DFT results

## bare Mo(110), reaction MoO2Br2 → MoBr* + O* + O* + Br* (in which further bonds part too), 1.12 nm² cell, gas at 10 Pa
transition-state theory on r2SCAN+rVV10 results
remark: this method missed its lab check on sticking probabilities; an upper limit; no saddle was found
log10 of the reaction probability per impingement at T = 250 °C: 0.0

## Al2O3 in non-crystalline form, reaction Al-O + CH3OH → Al-OCH3 + H-O of one molecule with one Al-O bond, arithmetic mean across 3 typical bonds
r2SCAN+rVV10 results
remark: this method missed its lab check on reaction energies; a learned potential made the glass; the search is unsure in glasses with a metal; many such bonds gave no path; at some sites the attacked bond doesn't fully break; at some sites it includes a lasting rearrangement of the glass
product-state energy with the free molecule plus empty glass as the zero of energy (negative = more stable): 3.16 eV

## amorphous indium zinc oxide with an atomic In:Zn ratio of 2:1, O atom (bonded to 4 In; 3.42 Å from the defect) at interstitial H (charge -1; as a hydroxyl; nearest metals In at 2.3 Å, Zn at 2.3 Å, In at 2.4 Å, In at 2.5 Å and In at 2.9 Å)
HSE06 on r2SCAN geometries results
remark: such values missed their lab check; a learned potential made the glass; it may ionize in a larger cell; metals trap two of the electrons, and in HSE06 such forms are almost never as stable as charge +1; includes a lasting rearrangement of the glass
oxygen-17 quadrupolar coupling C_Q: -2.46 MHz

## polar orthorhombic (Pca21) ZrO2 with Sr on 3.12% of the cation sites and compensating vacancies on 1.56% of the O sites, (111) film at +2% biaxial strain, one quasi-random Zr31SrO63 cell, single domain, axis 1 the long one and 3 along the polarization as counted from fluorite
r2SCAN+rVV10 results
remark: not checked against measurements
e33: -1.44 C/m²
e31: -2.11 C/m²
e32: -2.11 C/m²
e15: -0.39 C/m²
e24: 0.67 C/m²

## decomposition of chemisorbed or physisorbed HCO to surface-bound CO and H on Al/Co-terminated CoAl(110)
optB88-vdW//rev-vdW-DF2 results
remark: the same calculation in rev-vdW-DF2 missed its lab check; the saddle is mainly another motion than the bond's breaking
Ea from the adsorbed reactant: 0.62 eV

## dissociation of adsorbed AlHF into adsorbed AlH and F on Ir(111)
rev-vdW-DF2 results
remark: this method missed its lab check; a bond is so stretched that an adsorbate may be little more than its pieces; the top lies below the separated reactants or products
Ea from the adsorbed reactant: 2.37 eV

## [ZrCl3(OH)(H2O)2] = [ZrCl3(OH)2(H2O)]⁻ + H⁺ in aqueous solution
PBE0-D3(BJ)/SMD//B3LYP-D4 with no outer waters and a literature proton hydration energy results
remark: the same calculation in ωB97M-V/SMD missed its lab check; the method's mean absolute error on like measurements is 4.1 log units
pK_a at 25 °C: 2.3

## dissociative attachment process e + TaO(NH2)3 → O + Ta(NH2)3⁻ in the gas phase
CCSD(T)//ωB97X-D3(BJ) results
remark: not checked against measurements; spin-contaminated
thermodynamic energy threshold E_thr at 0 K: 8.33 eV

## unpassivated GaAs(110) surface, etch step (*AsF)(*F)GaF2 → the surface without it + GaF3(g) (GaF3 leaving; once the site has reacted with 3 F2), 1.35 nm² surface cell
HSE06-D3(BJ)//r2SCAN+rVV10 results
remark: not checked against measurements; the products lie above the transition state; the saddle covers only part of the step
activation barrier: 0.40 eV
effective barrier including desorption, defined as the largest rise from any state to a later state: 1.51 eV

## cubic W [Im-3m], H at an interstitial site (H_i)
r2SCAN + defect scattering theory results
dilute-limit defect resistivity per at.%: 0.569 μΩ cm per at.%

## H-terminated Si(100)-(2×1) (one H per dimer atom), surface Si atom (bonded to 3 Si, and to Si of the adsorbate; level with the adsorbate-free surface's top heavy atom) beside the adsorbed product of the step Si-H* + SiH3(NiPr2) → Si-SiH3* + HNiPr2, θ = 0.85 nm⁻²
PBEsol ΔSCF on r2SCAN+rVV10 geometries results
remark: its lab check passed, but had no case like this; the product may have lower forms
EB(Si 2p3/2) (adsorbate-free surface E_vac = 0, calibrated to one experimental line): 104.09 eV
Si 2p3/2 relative binding energy (substrate line set to zero): 0.10 eV

## MoF5 + HF abstraction channel of the gas-phase H + MoF6 reaction
transition-state theory with Eckart tunneling on r2SCAN-D4//ωB97X-D3(BJ) results
remark: not checked against measurements
log₁₀ of the rate coefficient in cm³ molecule⁻¹ s⁻¹ at 100 °C in the high-pressure limit: -10.8
log₁₀ of the rate coefficient in cm³ molecule⁻¹ s⁻¹ at 200 °C in the high-pressure limit: -10.5
log₁₀ of the rate coefficient in cm³ molecule⁻¹ s⁻¹ at 300 °C in the high-pressure limit: -10.3
log₁₀ of the rate coefficient in cm³ molecule⁻¹ s⁻¹ at 400 °C in the high-pressure limit: -10.1

## single Al adatom at an In-substituted B-type step of Al(111), with every second edge atom replaced by In
r2SCAN+rVV10 results
remark: this method missed its lab check on metal adatoms; the adatom is metastable, as it's lower once it enters or rearranges the surface; the added element's arrangement is assumed
adatom adsorption energy at the lower step edge, referenced to the isolated atom (negative if bound): -3.343 eV

## interstitial B at the coincidence interface of RuAl(110) with Si-terminated 3C-SiC(111), one impurity atom per 1.64 nm², near-coincidence match of 13:20 surface cells, in-plane rotation 16.1°, misfit accommodated by straining SiC 0.8% and -1.3%
RPBE results
remark: the same calculation in r2SCAN missed its lab check; an idealized interface, with no sites tried inside the SiC; a lower, rearranged form isn't counted
change in Griffith work of interfacial separation per solute atom (Rice-Wang, negative if embrittling), solute on the RuAl fracture surface: 0.30 eV

## NbN [P-6m2], Si migration by the vacancy mechanism, on N's site, paired with a vacancy of N
PBEsol on r2SCAN geometries results
remark: not checked against measurements; activation energies built on it missed their lab check
barrier to migration parallel to the (001) plane: 3.32 eV
upper bound on the barrier to 3D long-range migration, Em: 5.80 eV
energy of the highest solute–vacancy exchange transition state above the lowest-energy solute–vacancy pair: 2.20 eV

## single gas-phase pair of neutral Sr and Sn atoms, spin treatment: unrestricted, state: lowest found
scalar-relativistic r2SCAN results
twice the total spin projection (2S_z) at 0.7 Å: 4
twice the total spin projection (2S_z) at 0.8 Å: 0.00
twice the total spin projection (2S_z) at 0.9 Å: 0.00
twice the total spin projection (2S_z) at 1 Å: 0.00
twice the total spin projection (2S_z) at 1.1 Å: 0.00
twice the total spin projection (2S_z) at 1.2 Å: 0.00

## the reaction SiClN(C(CH3)(NCH(CH3)2))(CH(CH3)2)* → SiN(C(CH3)(NCH(CH3)2))(CH(CH3)2)* + Cl* on Si-terminated NiSi2(111)
harmonic transition-state theory on rev-vdW-DF2 results
remark: this method missed its lab check on barriers
log₁₀ of the forward rate constant kf (s⁻¹) at 200 °C: 6.7
log₁₀ of the forward rate constant kf (s⁻¹) at 300 °C: 7.8
log₁₀ of the forward rate constant kf (s⁻¹) at 400 °C: 8.5
log₁₀(k_−1/s⁻¹), reverse step, per site with θ = 1 for each reacting adsorbate, T = 300 °C: 5.7

## tellurium-doped 4H-SiC (P6_3mc) containing 1.0×10²¹ cm⁻³ of substitutional Te_C (2.08% of that sublattice), periodic array of neutral dopants, site beside 4 Si (hexagonal), at the undoped r2SCAN lattice, site symmetry m, no spin-orbit coupling
TASK on r2SCAN geometries results
remark: not checked against measurements; another form is close in energy, and other methods may prefer it; one dopant per cell can't show mixed charge states
number of delocalized host-band carriers per dopant atom: 0.00

## Ir substituting for Zr in amorphous Cu50Zr50, arithmetic mean over sites
r2SCAN meta-GGA results
remark: a learned potential made the glass
QB(Ir): -1.56 e
VB(Ir): 24.0 Å³
m_Ir: 0.0 μ_B
nearest-neighbor distance of Ir: 2.70 Å

## low-density amorphous InGaZnO4 (5.53 g/cm³), H atom (of a hydroxyl; nearest O at 0.987 and 1.96 Å; its O has Ga at 2.05 Å (which has 4 O), In at 2.30 Å (6 O), In at 2.39 Å (5 O)) at an O vacancy holding two H (charge +2; as one H on metal and a hydroxyl; the missing O was bonded to 2 In, 1 Ga and 1 Zn; nearest metals Ga at 1.7 Å, Zn at 2.0 Å, In at 2.6 Å, In at 2.9 Å and Ga at 3.1 Å)
r2SCAN meta-GGA results
remark: such values missed their lab check, which had only other elements; a learned potential made the glass
quadrupolar coupling C_Q(²H): 0.235 MHz
electric field gradient asymmetry parameter: 0.03

## gas-phase dissociative electron attachment e⁻ + AsH2(NHMe) → AsH2⁻ + NHMe
B2GP-PLYP-D3(BJ)//ωB97X-D3(BJ) results
remark: not checked against measurements
thermodynamic energy threshold E_thr at 0 K: 1.37 eV

## gaseous Ge(SiH3)4, name: tetrakis(silyl)germane
binary-encounter-Bethe (BEB) theory on Hartree-Fock orbitals with an ωB97M-V threshold results
remark: not checked against measurements
total electron-impact ionization cross section at 10 eV: 0.322 Å²
total electron-impact ionization cross section at 12 eV: 1.71 Å²
total electron-impact ionization cross section at 15 eV: 4.68 Å²
total electron-impact ionization cross section at 20 eV: 10.2 Å²
total electron-impact ionization cross section at 30 eV: 17.4 Å²
total electron-impact ionization cross section at 50 eV: 21.5 Å²

## unimolecular decomposition of the free SnH2I cation to H + SnHI⁺
ωB97M-V//ωB97X-D3(BJ) results
remark: not checked against measurements
0 K dissociation energy: 2.78 eV

## the aqueous cleavage of the Si-Br bond of Si(SiH3)3-Br (a cluster model of silicon after a halogen's etch) by HF, 3 further explicit waters, etchant at 1 mol/L, associative path
r2SCAN-D4/SMD//B3LYP-D4 results
remark: this method missed its lab check; the change with temperature is unreliable; rough, as its top isn't a saddle
per-bond log10 TST rate (rate in s⁻¹) for 1 M etchant at T = 80 °C: 5.2